Calculated properties

With r2SCAN+rVV10, we obtain for Br/Ag(100) with 18.1 Br atoms nm⁻² adsorbed on the originally clean surface (1.33 nm² cell) (remark: a rebuilt layer, which a real surface needn't reach; from a provisional projection) an average Br-Ag ICOHP for added Br bonded to 5 Ag (at least one of them more than 0.6 Å above the Br) of -0.65 eV and an average Br-Ag bond order (ICOBI) for added Br bonded to 5 Ag (at least one of them more than 0.6 Å above the Br) of 0.11.